## amorphous In-Ga-Zn oxide (In:Ga:Zn = 1:1:4), O atom (bonded to 1 In, 1 Ga and 1 Zn; 3.87 Å from the defect) at interstitial H (charge -1; as H on metal; nearest metals Zn at 1.6 Å, Ga at 2.2 Å, Ga at 2.6 Å, Ga at 3.0 Å and Zn at 3.1 Å)
r2SCAN meta-GGA results
remark: not checked against measurements; a learned potential made the glass; usually not the lowest form at this charge; includes a lasting rearrangement of the glass; without the cell's charged background, about 0.2 eV higher per unit of positive charge; with the core hole its sign may differ
ΔE_B(O 1s, initial state) with respect to the pristine-film O average: -0.04 eV
initial-state contribution to the O 1s binding energy shift, referenced to the same atom with no defect present: -0.38 eV

## amorphous In-Ga-Zn oxide (In:Ga:Zn = 1:4:1), In atom (bonded to 6 O; 3.42 Å from the defect) at interstitial H (charge -1; as H on metal; nearest metals Ga at 1.6 Å, Ga at 1.6 Å, Ga at 2.5 Å, Ga at 3.1 Å and Ga at 3.3 Å)
r2SCAN meta-GGA results
remark: not checked against measurements; a learned potential made the glass; usually not the lowest form at this charge; includes a lasting rearrangement of the glass; without the cell's charged background, about 0.2 eV higher per unit of positive charge; with the core hole its sign may differ
ΔE_B(In 1s, initial state) with respect to the pristine-film In average: 0.33 eV
initial-state contribution to the In 1s binding energy shift, referenced to the same atom with no defect present: 0.03 eV